Q: What does r²SCAN + T-matrix and Boltzmann transport give for interstitial As in 3C-SiC [F-43m] (charge +1, 2 unpaired electrons, no free-carrier scattering) (remark: this method missed its lab check on dopants that give free carriers; the defect's scattering is probably a little low; leaves out scattering by the defect's spin or reorientation; may not be converged in the phonon mesh)?
A: The defect density required to reduce the lattice thermal conductivity by 10% at 300 K is 1.3e+18 per cm³ and the defect density required to reduce the lattice thermal conductivity by 50% at 300 K is 2.9e+19 per cm³.

Q: What does r²SCAN + T-matrix and Boltzmann transport give for interstitial zinc (Znᵢ) in 2H-AlN (charge state +2, free-carrier scattering neglected, directionally averaged) (remark: this method missed its lab check on dopants that give free carriers; the defect's scattering is probably a little low)?
A: The defect density required to reduce the lattice thermal conductivity by 10% at 300 K is 2.8e+18 per cm³ and the defect density required to reduce the lattice thermal conductivity by 50% at 300 K is 4.4e+19 per cm³.

Task: estimate the r²SCAN + T-matrix and Boltzmann transport result for interstitial zinc (Znᵢ) in rocksalt MgO (defect charge +2, carrier-phonon scattering not included) (remark: this method missed its lab check on dopants that give free carriers; the defect's scattering is probably a little low).
Answer: defect density required to reduce the lattice thermal conductivity by 10% at 300 K 1.1e+19 per cm³ and defect density required to reduce the lattice thermal conductivity by 50% at 300 K 1.6e+20 per cm³